Compound, Space group, System, Theory, Result
ZnLiPd4Ca4, C2/m, -, HSE, calculated E_gap 0.00 eV
Sn2PbMgTe4, P2/m, -, GGA-PBEsol, lowest zone-centre optic mode frequency (negative when imaginary) 32.76 cm-1
SnCaBa2Te4, P2/m, -, HLE17, calculated Eg^dir 2.371 eV
wurtzite magnesium telluride, -, uniaxial strain ∥ [11-20]: -2%, r²SCAN, E(ε) − E(0) 1.634 meV/atom; longitudinal stress in uniaxial tension (+) or compression (−) -0.780 GPa
CoMo2Ta3, P4/mmm, -, r²SCAN, ρ 13.88 g/cc; mean NN distance 2.727 Å; length of lattice vector a 3.185 Å; c 9.364 Å; d_avg (Ta site to first-shell neighbours) 2.878 Å
RhIrTi4, P4/mmm, -, r2SCAN+D3(BJ)-ATM+SOC, volume 15.1 A^3/atom
indium orthoniobate, P2/c, -, DFT-LDA, calculated E_gap 3.21 eV
SnHf3O8, I-42m, +2.4% equibiaxial strain in (001), r2SCAN+D3(BJ)-ATM, volume 11.5 A^3/atom